DFT results

pristine Ru(0001), bis(ethylcyclopentadienyl)ruthenium adsorbed on a full inhibitor layer of (tert-butyl)(dimethylamino)dimethylsilane (bound by SiMe2(tBu)(NMe2) → SiC8H20N* + ½ H2; 1.9 per nm²), less one molecule per cell,, 1.57 nm² cell | optB88-vdW//r2SCAN+rVV10 (remark: not checked against measurements; the inhibitors move aside, over an unknown barrier) | energy change on adsorption of the intact molecule (negative if bound): -1.52 eV
bare Cu(111), (tert-butylimido)tris(dimethylamido)tantalum adsorbed on a full inhibitor layer of aniline (bound by aniline → C6H6N* + ½ H2; 5.4 per nm²), 1.48 nm² cell | r2SCAN+rVV10 (remark: not checked against measurements) | energy change on adsorption of the intact molecule (negative if bound): -0.69 eV
pristine W(110), H2O adsorbed on a full inhibitor layer of 1-hexyne (bound by BuCCH → C6H9* + ½ H2; 5.4 per nm²), 1.48 nm² cell | RPBE//r2SCAN+rVV10 (remark: r2SCAN+rVV10 missed its lab check on layers' densities and losses) | energy change on adsorption of the intact molecule (negative if bound): 0.28 eV
bare TiN(100), (cyclopentadienyl)tris(dimethylamido)zirconium adsorbed on a full inhibitor layer of butanethiol (bound by BuSH → C4H9S* + ½ H2; 5.6 per nm²), less one molecule per cell,, 1.78 nm² cell | rev-vdW-DF2//r2SCAN+rVV10 (remark: not checked against measurements; its electronic state is in doubt; the reference layer relaxed to a lower form) | energy change on adsorption of the intact molecule (negative if bound): -0.54 eV